1T-SnSe2 (P-3m1) was studied in rev-vdW-DF2, where its C33 equals 28.04 GPa and its C44 equals 9.69 GPa.